According to PET-OMAD-S (machine-learned potential), Bi substituting for Te (site 2 of 2) in IrSeTe in R3 (1 in 8) has a ΔE_sub of -0.20 eV. According to DFT-PBE, As substituting for Ge (As(Ge)) (next to 1 Ge and 3 Sn) in Ge3Sn in P3m1 (1 in 27) has a ΔE_sub of 0.00 eV. At the DFT-r2SCAN level, Ga substituting for Si (Ga(Si)) (next to 4 Pt, 3 Ti and 2 Zr) in ZrTiPt2Si2 in Pmn21 (1 in 8) shows a ΔE_sub of 0.74 eV. At the PET-OMat-S (machine-learned potential) level, Sb substituting for Te in chalcopyrite CuGaTe2 in I-42d (1 in 16) shows a ΔE_sub of 0.70 eV.